Simulation summary

MACE-MPA-0 (machine-learned potential) run on WPtNi2 [I-4m2], (100) surface, 5.5 Å film finished: surface energy = 2.53 J/m2